DFT (r2SCAN) gives a film with its surfaces parallel to the (0001) planes of Al (~12 Å thick, outermost Al replaced by Cu) a workfunction of 4.64 eV.
DFT (PBE) gives InAlSb2 (C2) a unit-cell edge length a of 6.423 Å, a b-axis length of 6.412 Å, a cell parameter along the c axis of 6.441 Å, a D$_{calc}$ of 4.824 g/cm^3, a mean nearest-neighbour (NN) spacing of 2.751 Å and an avg. distance from In to its 4 NNs of 2.848 Å.
DFT (PBE) predicts that ordered PtGe$_{0.5}$Si$_{0.5}$(010) (P2$_{1}$/m) (3.7 Å thick film) has a mean nearest-neighbour (NN) spacing of 2.463 Å, a vertical distance between the film's topmost and bottommost nuclei of 2.997 Å and a minimum interatomic distance of 2.427 Å.
DFT (PBEsol) gives ScBiAlGaO$_{6}$ (R3) an incompressibility of 161 GPa.
DFT (PBE) predicts that NbTiO$_{4}$(100) (Cmmm) (13.2 Å thick film) has an electronic DOS in a window of about ±0.2 eV centered on the Fermi energy of 0.470 states/eV per atom.
DFT (LDA) predicts that a two-dimensional crystal of MoSeTe (P-3m1) (number of layers: 2) has an ionisation energy of 5.67 eV.
MACE-MPA-0 (machine-learned potential) gives a neutral Te vacancy (site 3 of 3) in Cd8SSeTe6 (Pmm2) (32-atom cell, from the pure elements) an energy of formation of 2.44 eV.
DFT (PBEsol) gives the (110) surface of NiCuZn2 (Pmmm) (8.3 Å film) a mean nearest-neighbour (NN) spacing of 2.490 Å, a vertical distance between the film's topmost and bottommost nuclei of 6.551 Å and a minimum interatomic distance of 2.438 Å.
DFT (r2SCAN) gives a neutral vacant Ti site (Va$_{\mathrm{Ti}}$) (site 1 of 2) in ordered Zr$_{0.4}$Ti$_{0.6}$N (R-3m) (40-atom host supercell) a mean outward NN displacement Δr around the defect of 0.099 Å and a maximum host-atom displacement of 0.113 Å.
PET-OMat-S (machine-learned potential) gives HfTiVN$_{3}$(11-20) (P3m1) (6.1 Å thick film) a surface energy σ of 2.32 J m⁻².
DFT (PBE) gives a N-on-O substitution (N$_{\mathrm{O}}$) (site 2 of 4) in ordered Ba$_{0.5}$Sr$_{0.5}$TiO$_{3}$ (Amm2) (16.7% N doping) a net spin magnetization integrated over the cell of 1 μB.
DFT (PBEsol) predicts that MgCdZnO$_{3}$ (Imm2) has a unit-cell edge length a of 3.331 Å, a b-axis length of 3.341 Å and a cell parameter along the c axis of 14.22 Å.